hybrid DFT (HSE06) gives orthorhombic VSi2 in Cmcm, no. 63 (remark: without LO-TO splitting) a highest Γ-point phonon frequency of 474 cm⁻¹.
DFT (r2SCAN) gives rhombohedral AgNO3 in R-3c, no. 167 (remark: without LO-TO splitting) a highest Γ-point phonon frequency of 1325 cm⁻¹.
SevenNet-l3i5 (machine-learned potential) predicts that trigonal ZrTiY in P3m1, no. 156 (in the unit cell of YScZr) (remark: without LO-TO splitting) has a highest Γ-point phonon frequency of 165 cm⁻¹.
DFT (PBEsol) predicts that tetragonal AlRh2W in P4/mmm, no. 123 (remark: without LO-TO splitting) has a highest Γ-point phonon frequency of 346 cm⁻¹.